Computed values

* titanium tungsten oxide TiWO5 [Amm2, orthorhombic], biaxially strained by -3.6% in the (001) plane: RPBE DOS within ~0.2 eV of E_F 0.088 states/eV per atom
* cobalt zinc oxide CoZnO2 [Cm, monoclinic]: PBE DOS within ~0.4 eV of E_F 0.429 states/eV per atom, spin polarization near the Fermi level -92.97 %, max. atomic spin moment m_s 2.356 μB
* BaAg2GeS4 [I-42m, tetragonal], (001) plane strained biaxially by +3%, remaining dimensions unchanged: PBE average electron effective mass 0.19 m₀
* hafnium indium nitride Hf3InN4 [Pm-3m, cubic]: PBE incompressibility 222 GPa
* Co2Ni2SiGe3 [Pm, monoclinic]: SevenNet-l3i5 (machine-learned potential) mean atomic volume 13 Å^3/atom
* tantalum zirconium sulfide TaZrS4 [P2/m, monoclinic]: r2SCAN+rVV10 (remark: doubtful: it includes the strain energy of another functional's geometry) E_f -1.5 eV per atom
* tin disulfide (SnS2) [Fd-3m, cubic]: PBE+D3(BJ) mean atomic volume 23 Å^3/atom
* TiSiC2 [R3m, rhombohedral], biaxially strained by +2% in the (0001) plane: PBEsol a 3.233 Å, lattice constant c 15.82 Å, crystallographic density D_x 3.479 g/cm³, mean NN distance 1.940 Å, distance from titanium to the closest atom in its first coordination shell 2.008 Å, maximum first-shell Ti–neighbour separation r_max 2.061 Å
* silicon carbide (SiC) [P63mc, hexagonal], biaxially strained by +1.6% in the (0001) plane: PBEsol computed bandgap energy 1.8 eV; vs experimental value: unstrained SiC (phase not stated): band gap 3.23 eV (one of several polytypes)
* YSc3Ga3N7 [I4mm]: MACE-MPA-0 (machine-learned potential) E_f -1.0 eV per atom
* As [Cmce]: PBE+D3(BJ) maximum first-shell As–neighbour separation r_max 2.512 Å
* T′-Sm2CuO4 [I4/mmm]: MACE-MPA-0 (machine-learned potential) mean atomic volume 13 Å^3/atom